Computed values

Mo_1 on Ti(0001) by transition-state theory on PBEsol (remark: the same calculation in r2SCAN+rVV10 missed its lab check on barriers; the search for paths was incomplete; a saddle lies slightly off the traced path; a lower route may have been missed; the program warned about an electronic state; functionals disagree on its spin) -> rate per path of hopping in the easiest direction (25 °C) 2.4e+08 s⁻¹, rate per path of hopping in the easiest direction (100 °C) 1.4e+09 s⁻¹, rate per path of hopping in the easiest direction (250 °C) 1.1e+10 s⁻¹, rate per path of hopping in the easiest direction (400 °C) 3.4e+10 s⁻¹
clean Cu(100) single-crystal surface, ordered monolayer of the phosphonic acid C10H6F17O3P (R-PO(OH)2 → RPO3H* + ½ H2, R = 1H,1H,2H,2H-perfluorodecyl), Γ = 2.63 molecules nm⁻², 1/cell by r2SCAN+rVV10 on rev-vdW-DF2 geometries (remark: this kind of calculation missed its lab check; such changes were mostly too negative) -> change in work function on coating 0.26 eV
amorphous In-Ga-Zn oxide (In:Ga:Zn = 4:1:1), In atom (neighbours O at 2.07, 2.09, 2.10, 2.19, 2.27 and 2.52 Å; nearest metal Zn at 3.03 Å; 4.99 Å from the defect) at an O vacancy (charge +1; the missing O was bonded to 1 In, 1 Ga and 2 Zn; nearest metals Ga at 1.7 Å, Zn at 2.3 Å, In at 2.4 Å, Zn at 2.5 Å and Zn at 3.3 Å) by HSE06 on r2SCAN geometries (remark: a learned potential made the glass; it may ionize in a larger cell; this form is never the stable one in HSE06) -> net s spin on the atom (in its PAW sphere) 0.005 electrons, net p spin on the atom (in its PAW sphere) 0.003 electrons, net d spin on the atom (in its PAW sphere) 0.001 electrons
amorphous SiO2 surface with OH at an areal density of 4.1 nm⁻², O atom (in C4H8O; bonded to C, and to Si of the surface; accepting an H bond from O) of reacted butanal (inserted into a surface Si-O bond), adsorbed at a surface density of 0.69 × 10¹⁴ per cm² by PBEsol ΔSCF on r2SCAN+rVV10 geometries (remark: its lab check passed, but had no case like this; one small patch, and a learned potential made the glass; the surface is metastable, as it has a lower form; other products may be lower) -> core-level O 1s binding energy (from the vacuum level of the adsorbate-free surface, calibrated to one measured line) 538.48 eV, core-level O 1s binding-energy shift (relative to the substrate's own line) 0.32 eV
diamond cubic Si (Fd-3m), In on Si's site next to interstitial Fe, charge 0, spin 3/2, about C2v symmetry, nucleus: Fe with 9 Si at 2.42 to 2.81 Å and 1 In at 2.74 Å, part of the defect and with the most spin by hybrid DFT (HSE06) (remark: transition-metal guests' couplings missed their lab check; the orbital term is left out, and may be large) -> isotropic ⁵⁷Fe hyperfine coupling a -13.7 MHz, axial ⁵⁷Fe hyperfine coupling b (A∥ = a + 2b) -2.22 MHz
a 4-atom Cu cluster on bare Si0.5Ge0.5(100), with buckled dimers (p(2×2)), lowest form found, unreacted with the surface by r2SCAN+rVV10 (remark: this method missed its lab check; may include a change of the surface itself; an atom lies within the surface) -> energy to detach one atom as an isolated adatom 0.57 eV
gas-phase reaction Co(iPr-amd)2 + NH3 → Co(NH2)(iPr-amd) + HiPr-amd, iPr-amd: N,N'-diisopropylacetamidinato by transition-state theory on PBE0-D3(BJ) (remark: not checked against measurements; the saddle lies below the separated products; the reactants first form a complex; the barrier from the reactants' complex may be much higher) -> log10 of the rate per molecule in s⁻¹ under 100 Pa of the co-reactant (200 °C) -0.8, log10 of the rate per molecule in s⁻¹ under 100 Pa of the co-reactant (300 °C) 1.1, log10 of the rate per molecule in s⁻¹ under 100 Pa of the co-reactant (400 °C) 2.5
outward hydrogen transport at the (0001)-oriented ruthenium surface, 10.5 hydrogen adatoms per square nanometer (6 per cell), all left on the surface but the most weakly bound, which reaches its best buried site no deeper than 2.15 Å from its best site 2.15 to 4.3 Å down by RPBE on rescaled rev-vdW-DF2 geometries (remark: not checked against measurements) -> overall barrier (without zero-point energy) 0.63 eV
single Ta atom on freestanding 1H-WSe2 monolayer with two adjacent Se column vacancies (four Se atoms missing) by HSE06+rVV10 on r2SCAN+rVV10 geometries (remark: not checked against measurements; leaving the opening costs more) -> barrier to pass through the sheet from where it lands 1.30 eV
the gas-phase reaction BiMe3 → BiMe2 + Me by PBE0-D3(BJ) -> Bi-C distance to the leaving ligand in the reactant 2.251 Å, total Wiberg-Mayer bond order to the leaving ligand 0.95, relaxed force constant of the bond that breaks 183 N/m, Bader charge on the leaving ligand in the reactant -0.32 e, electronic dissociation energy to unrelaxed fragments 262 kJ/mol
B2 ScRu, r2SCAN lattice parameters and atomic positions by DFT-PBEsol -> product ρλ of resistivity and mean free path (constant mean free path) 6.20 ×10⁻¹⁶ Ω m²
amorphous InGaZnO4, O atom (bonded to 2 In and 1 Ga; 3.62 Å from the defect) at interstitial H (charge +1; as a hydroxyl; nearest metals Zn at 2.4 Å, Zn at 2.5 Å, Zn at 2.6 Å, In at 2.7 Å and Zn at 2.9 Å) by DFT (r2SCAN) (remark: such values missed their lab check; a learned potential made the glass; includes a lasting rearrangement of the glass) -> quadrupole coupling C_Q of ¹⁷O -4.71 MHz, field-gradient asymmetry η 0.88